Simulation summary

With revTPSS, we obtain for Li4Ag2ZnSn (R3m, no. 160) (constrained to the Li4Ag2ZnGe lattice) a density of electronic states g(E) within roughly 0.2 eV on either side of the Fermi level of 0.265 states/eV per atom. With DFT-PBEsol, we obtain for Cu3PAs (Pmm2, no. 25) a density of electronic states g(E) within roughly 0.2 eV on either side of the Fermi level of 0.484 states/eV per atom.